DFT results

Compound; System; Theory; Remark; χ (bulk CBM, two-surface average) [eV]
free-standing HfO₂ slab (parent phase: monoclinic P21/c, orientation: (010), cation layers: 6); with 1 × (O added as a peroxide) on each face per 26 Å² cell; HSE06 on r2SCAN+rVV10 geometries; "not checked against measurements; the k-mesh can miss a band edge"; 3.28